Computed values

Crystal, System, Method, Remark, "Reaction energy, ΔE [eV]"
missing N atom near the interface of a HfO2 film on GaN(0001), "1.5 Å into the GaN from interface 1, the Ga face, (0001), of GaN against HfO2, total charge +1, reaction: the N vacancy + H2 → 2 H on its cations", r²SCAN, "one path at one site in one model; the start was held apart, and is no minimum; may include a change elsewhere in the stack; the path dips below its end; not checked against measurements", -2.01
Ga dangling bond (two Sb and one O neighbours) near the interface of Al2O3 on Ga-terminated GaSb(001), "0.2 Å into the GaSb from interface 1, the upper cation-terminated (001) face of GaSb against Al2O3, total charge 0, reaction: Ga• + HF → Ga-F + H", r²SCAN, "one path at one site in one model; the released atom ends up bonded, not free; an end point may not be fully relaxed; the path dips below its start; the path dips below its end; the reactants have a lower arrangement; the products have a lower arrangement; not checked against measurements", -0.26
"near-interface Ga dangling bond backed by three N, SiO2 on the polar faces of Al0.25Ga0.75N", "0.6 Å into the Al0.25Ga0.75N from interface 1, the metal face, (0001), of Al0.25Ga0.75N against SiO2, total charge 0, reaction: among the atoms of Ga-H + NH3, a step that breaks Ga-H, Ga-O and N-H and forms Al-N, Al-H, Ga-O and H-H", RPBE, one path at one site in one model; the H2 is bound to the site; not checked against measurements, 0.90
"near-interface regular Al–O bond, a-Al2O3 on a-SiO2", "0.6 Å into the amorphous Al2O3 from interface 1, total charge 0, reaction: among the atoms of Al-O + HF, a step that breaks Al-O, Al-O, Al-F and O-H and forms Al-F, Al-F, O-H and O-H", HSE06, one path at one site in one model; not checked against measurements, 0.30